A Ga_Al center in a sheet of AlAsSiS (sublattice concentration 1/12) was studied in r²SCAN, where its substitution energy equals 0.52 eV.
Within r²SCAN+rVV10+SOC, tetragonal ZnMgSr in P4/nmm, #129 is found to have a formation energy of -0.16 eV per atom.
A Pd_Ge center in orthorhombic perovskite ZnGeO3 (sublattice concentration 1/8) was studied in TM (remark: doubtful: it includes the strain energy of another functional's geometry), where its substitution energy equals 4.17 eV.
Within r²SCAN+D3(BJ), the (11-20) surface of trigonal PbMg2S3 in P-3m1, #164 (5.7 Å slab) is found to have an ionization potential of 4.60 eV.